Calculations on tetragonal CuAlSe2(110) with a tetragonal AlGaAs2(100) [zincblende (110)] overlayer with r2SCAN+rVV10 yield an interface separation energy of 1.55 J m-2, a shortest nearest-neighbour distance across the interface of 2.33 angstrom and an interfacial dipole of -0.0451 eV.

Calculations on fcc Au(111) with a tetragonal CrO2(101) overlayer, coincidence cell 3 with r2SCAN+rVV10 yield an interface separation energy of 1.03 J m-2, a shortest nearest-neighbour distance across the interface of 2.18 angstrom and a Φ(film) − Φ(substrate) of 0.713 eV.

With r2SCAN, we obtain for In2Y4O in I4/mmm, #139 (remark: the crystal is unstable) an energy liberated by reaction with solid Al of 1.91 eV per Al atom.

Calculations on cubic CrN(100) with a tetragonal TiAl(001) overlayer with r2SCAN+rVV10 with HSE06 band edges (remark: this method failed a lab check: a barrier's change between two metals on one substrate) yield an n-type SBH of 0.328 eV and a p-type SBH of 1.29 eV.

With r2SCAN+rVV10, we obtain for cubic ScN(100) with a zircon-type YVO4(110) overlayer an interface separation energy of 1.11 J m-2, a shortest nearest-neighbour distance across the interface of 1.75 angstrom and an interfacial dipole of 0.508 eV.

With r2SCAN+rVV10 with HSE06 band edges, we obtain for 1L-Mo0.75W0.25S2/1L-PtS2 (remark: this method failed a lab check: barrier for holes) a VBM of the bottom layer relative to the top layer of -0.742 eV.

With r2SCAN+rVV10 with HSE06 band edges, we obtain for cubic Li2Te(110) on a tetragonal CuGaS2(110) substrate a VBM of the film relative to the substrate of -0.102 eV and a CBM of the film relative to the substrate of 0.634 eV.

Calculations on hexagonal Nb3S4(10-10) with a cubic CoGa(110) overlayer with r2SCAN+rVV10 yield an interface separation energy of 1.58 J m-2, a shortest nearest-neighbour distance across the interface of 2.34 angstrom and a Φ(film) − Φ(substrate) of 1.34 eV.

Calculations on orthorhombic CaTiO3(001) with a fcc Al(111) overlayer, coincidence cell 4 with r2SCAN+rVV10 with HSE06 band edges (remark: this method failed a lab check: a barrier's change between two metals on one substrate) yield an n-type SBH of 0.198 eV and a p-type SBH of 3.73 eV.

Calculations on orthorhombic Ta3N5(001) with a rhombohedral Al6Ge5(10-11) overlayer with r2SCAN+rVV10 yield an interface separation energy of 2.28 J m-2, a shortest nearest-neighbour distance across the interface of 1.85 angstrom and an interfacial dipole of 1.59 eV.

Calculations on P63cm GdInO3(11-20) on P63/mmc MoTe2(0001) with r2SCAN+rVV10 with HSE06 band edges (remark: 4f levels left out) yield a VBM of the film relative to the substrate of -1.30 eV and a CBM of the film relative to the substrate of 1.03 eV.

Calculations on R-3m LaCuO2(01-12) on Fm-3m RbI(100) with r2SCAN+rVV10 with HSE06 band edges yield a VBM of the film relative to the substrate of 0.783 eV and a CBM of the film relative to the substrate of -0.00640 eV.

Calculations on cubic NaBr(100) on a cubic AgBr(100) substrate with r2SCAN+rVV10 with HSE06 band edges yield a VBM of the film relative to the substrate of -1.35 eV and a CBM of the film relative to the substrate of 2.05 eV.

With r2SCAN+rVV10 with HSE06 band edges, we obtain for cubic ZnSe(110) on a cubic K2Se(110) substrate a VBM of the film relative to the substrate of 0.768 eV and a CBM of the film relative to the substrate of 0.149 eV.

With r2SCAN+rVV10, we obtain for orthorhombic Pd3S(001) with a rhombohedral LiPb(10-11) overlayer an interface separation energy of 2.45 J m-2 and a shortest nearest-neighbour distance across the interface of 2.43 angstrom.

With r2SCAN with HSE06 band edges, we obtain for a film of PtGe on AlGaSb2(110) (remark: this method failed a lab check: a barrier's change between two contacts on one III–V crystal; this method failed a lab check: a barrier's change between two nitrides or other such compounds on Si or Ge) an n-type SBH of 0.421 eV and a p-type SBH of 0.427 eV.

With r2SCAN+rVV10, we obtain for Imma BaPbO3(001) on Pm-3m SrZrO3(110) an interface separation energy of 2.77 J m-2, a shortest nearest-neighbour distance across the interface of 2.08 angstrom and an interfacial dipole of 0.247 eV.

Calculations on tetragonal CaO2(001) with a hexagonal InGaO3(10-12) overlayer with r2SCAN+rVV10 yield an interface separation energy of 0.813 J m-2, a shortest nearest-neighbour distance across the interface of 2.07 angstrom and an interfacial dipole of 1.51 eV.

With r2SCAN, we obtain for Er3AlC in Pm-3m a cell volume per atom of 22 A^3/atom.

With r2SCAN+rVV10, we obtain for tetragonal BaZrN2(001) with a cubic SrTl(110) overlayer a shortest nearest-neighbour distance across the interface of 2.54 angstrom and an interfacial dipole of 1.89 eV.

With r2SCAN, we obtain for Nb2ZnSr3O9 in P-3m1, #164 a total magnetic moment per atom of 0.0 μB per atom.

With r2SCAN+rVV10, we obtain for kesterite Cu2ZnSnS4(001) with an orthorhombic MgGeN2(010) overlayer, coincidence cell 3 an interface separation energy of 1.81 J m-2, a shortest nearest-neighbour distance across the interface of 1.88 angstrom and an interfacial dipole of 0.178 eV.

With r2SCAN with HSE06 band edges, we obtain for a film of CoSi2 on InAlAs2(110) (remark: this method failed a lab check: a barrier's change between two contacts on one III–V crystal; this method failed a lab check: a barrier's change between two nitrides or other such compounds on Si or Ge) an n-type SBH of 0.471 eV and a p-type SBH of 0.889 eV.

Calculations on Pca21 HfO2(110) on Fd-3m Ge(110) with r2SCAN+rVV10 yield an interface separation energy of 1.25 J m-2, a shortest nearest-neighbour distance across the interface of 1.82 angstrom and an interfacial dipole of -0.901 eV.

Calculations on SrFI on MoSe2 with r2SCAN+rVV10 yield an interlayer adhesion energy of 11.9 meV Å⁻², a van der Waals gap of 3.70 angstrom and an interfacial dipole of -0.0963 eV.

Calculations on orthorhombic RuAs2(101) with a fcc Ag(100) overlayer with r2SCAN+rVV10 with HSE06 band edges (remark: this method failed a lab check: a barrier's change between two metals on one substrate) yield an n-type SBH of 0.571 eV and a p-type SBH of 0.427 eV.

Calculations on Zn0.25Cd0.75Se0.3125Te0.6875/Cd0.75Mg0.25Te on CdTe(001) with HSE06 + SOC yield a CBM of the second layer relative to the first layer of 0.422 eV, a VBM of the first layer relative to the second layer of 0.155 eV, a computed band gap of the first layer of 1.07 eV and a computed band gap of the second layer of 1.64 eV.

With r2SCAN+rVV10 with HSE06 band edges, we obtain for tetragonal WO3(001) with a CsCl-type TmTl(100) overlayer (remark: this method failed a lab check: a barrier's change between two metals on one substrate; 4f levels left out) an n-type SBH of -1.06 eV and a p-type SBH of 2.73 eV.

With r2SCAN+rVV10, we obtain for cubic CeO2(111) with a trigonal Sb2Te(0001) overlayer (remark: this method failed a lab check: work of separation) an interface separation energy of 0.326 J m-2.

Calculations on 1L-HfSe2/1L-WS2 with HSE06 with r2SCAN's spin-orbit shift yield a computed band gap of the bottom layer of 2.04 eV and a computed band gap of the top layer of 1.13 eV.

Calculations on the GaAs–In0.5Al0.5As0.5625P0.4375 heterointerface, (001) orientation, at the in-plane lattice constant of GaAs with HSE06 + SOC yield a CBM of the second layer relative to the first layer of 0.265 eV, a VBM of the first layer relative to the second layer of 0.342 eV, a computed band gap of the first layer of 1.30 eV and a computed band gap of the second layer of 1.91 eV.

Calculations on monoclinic As2Se3(010) with a cubic Pd16S7(110) overlayer with r2SCAN+rVV10 yield a shortest nearest-neighbour distance across the interface of 2.34 angstrom and an interfacial dipole of 0.241 eV.